{"compound": "SrH(OH)", "space_group": "P4/nmm", "system": "(110) surface", "method": "r2SCAN", "surface energy per unit area [J/m2]": 0.5}